Calculated properties

surface-bound SiClOCH3 on (210)-oriented HfSi (silicon termination, axial lengths b < c < a)
functional: r2SCAN+rVV10//rev-vdW-DF2
remark: the same calculation in rev-vdW-DF2 missed its lab check
formation energy (against CH4(g), H2O(g), SiH4(g), HCl(g) and H2(g)): -1.59 eV

Si solute at the Σ13 (431)/[-111] symmetrical tilt grain boundary of fcc Cu, one solute atom per 0.98 nm²
functional: DFT (r2SCAN)
remark: this method missed its lab check
segregation energy from a substitutional site in bulk Cu (negative if bound) (most stable site): -0.36 eV

bare InP(110), surface P atom (bonded to 3 In, and to Si of the adsorbate; 0.3 Å below the adsorbate-free surface's top heavy atom) beside the adsorbed product of the step Si2Cl6 → SiCl3* + SiCl3* (SiCl3 = trichlorosilyl), coverage 0.68 per nm²
functional: r2SCAN ΔSCF on r2SCAN+rVV10 geometries
remark: its lab check passed, but had no case like this; the product may have lower forms
core-level P 2p3/2 binding energy (from the vacuum level of the adsorbate-free surface, calibrated to one measured line): 134.17 eV
core-level P 2p3/2 binding-energy shift (relative to the substrate's own line): 0.85 eV
initial-state part of the P 2p3/2 shift (relative to the substrate's own line): 0.55 eV
final-state (screening) part of the P 2p3/2 shift (relative to the substrate's own line): 0.30 eV

vitreous Zn2SiO4, reaction Si-O + CH3OH → Si-OCH3 + H-O of one molecule with one Si-O bond, at one 1.66 Å bond picked as typical, with the attacked Si bonded to 4 O, and the leaving O to 2 Si and 1 Zn at angles of 120° and 121° to the bond
functional: r2SCAN+rVV10
remark: this method missed its lab check on reaction energies; a learned potential made the glass; other bonds change too; the search is unsure in glasses with a metal; includes a lasting rearrangement of the glass
free energy of reaction (each gas at 1 bar, 25 °C): 2.93 eV
free energy of reaction (each gas at 1 bar, 400 °C): 3.69 eV
free energy of reaction (each gas at 1 bar, 900 °C): 4.65 eV

GaSb in F-43m, recoiling Sb atom, bonded to 4 Ga, 144-atom cell at 0 K, kicked along [1 0.08 0.09], 55° from pointing at a bonded neighbour, on a line that passes 1.6 Å from the Ga atom 4.8 Å ahead
functional: r2SCAN molecular dynamics
farthest excursion of the struck atom (after a recoil of 6.91 eV): 1.91 Å
farthest excursion of the struck atom (after a recoil of 8.29 eV): 2.36 Å
farthest excursion of the struck atom (after a recoil of 9.95 eV): 3.01 Å
farthest excursion of the struck atom (after a recoil of 11.9 eV): 3.45 Å
farthest excursion of the struck atom (after a recoil of 13.1 eV): 3.76 Å
farthest excursion of the struck atom (after a recoil of 14.3 eV): 4.52 Å

α-cristobalite SiO2(101) with 4.9 single silanols per nm², band of the Hf-O stretch of OH bonded to Hf (mixed with the bend of OH bonded to Hf; the 2nd highest in wavenumber of 3 such; one mode per cell) at the reacting site before the step Hf-O-H* + GaMe3 → Hf-O-GaMe2* + CH4 (earlier: HfCl4 binds at O-H and loses Cl as HCl, then H2O replaces the grafted group's Cl with OH, releasing HCl (three times)), 1.6 nm² cell
functional: rev-vdW-DF2
remark: not checked against measurements; less sure, as it couples to atoms that were held
infrared intensity (per cell, field normal to the surface): 1.1 km/mol

(0001)-oriented β-Si3N4 with a mixed surface termination of F (6.0 per nm²) and NH (6.0 per nm²), ligand transfer F* + Hhfac → hfac* + HF, which hands hfac to a top Si atom (originally bonded to 3 N and 1 F), 1.50 nm² cell
functional: transition-state theory on rev-vdW-DF2//r2SCAN+rVV10
remark: r2SCAN+rVV10 missed its lab check on barriers
log10 of the rate constant of crossing the barrier in s⁻¹ (from the adsorbed state, 150 °C): -12.0
log10 of the rate constant of crossing the barrier in s⁻¹ (from the adsorbed state, 250 °C): -7.3
log10 of the rate constant of crossing the barrier in s⁻¹ (from the adsorbed state, 350 °C): -4.1

zinc-blende SeZn in F-43m, Ge_{Zn} center, charge 0, atom: Zn with 4 Se at 2.44 to 2.45 Å, 4.1 Å from the defect
functional: PBEsol ΔSCF on r2SCAN geometries
remark: such values missed their lab check, which had only other elements
core-level Zn 2p binding-energy shift (relative to the perfect crystal): -0.01 eV